Computed values

L10 FeNi, at p = 6 GPa / r2SCAN / magnetic moment per atom: 1.69 Bohr magnetons per atom [measured: Fe0.5Ni0.5 (alloy, Fm-3m) at ambient pressure: saturation moment per atom = 1.56 μB (single crystal, 300 K, disordered, volume magnetization)]